First-principles data

| Crystal | Symmetry | Functional | Result |
|---|---|---|---|
| orthorhombic perovskite RhSmO3 | - | DFT-r2SCAN | effective mass of holes in the b direction 1.4 m_0; hole eff. mass (a direction) 2.9 m_0; effective mass of holes in the c direction 3.7 m_0 |
| Tl4Cs2O7 | P-31m | DFT-r2SCAN | ab-plane hole mass 2.6 m_0; effective mass of holes in the c direction 3.3 m_0 |
| PH4Cl | P4/nmm | r2SCAN+rVV10 | ab-plane hole mass 2.1 m_0; effective mass of holes in the c direction 2.1 m_0 |
| V2KSbO8 | Pnma | DFT-r2SCAN | effective mass of holes in the b direction 2.2 m_0; hole eff. mass (a direction) 18 m_0; effective mass of holes in the c direction 45 m_0 |